Calculated properties

- a shorted capacitor of polar (Pca21) Hf0.5Zr0.5O2 (001) between Ti-ended TiN(111) electrodes, 8 cation planes thick, ordered alloy, rock-salt TiN strained to fit the film, abrupt single-domain model, polarization counted from cubic fluorite, with Mo in place of the metal of the electrode's first plane at its top interface: r²SCAN+rVV10 (remark: not checked against measurements; such voltages were far off in lab checks, mostly with the wrong sign) built-in voltage (top electron barrier minus bottom, at zero displacement field) 0.97 V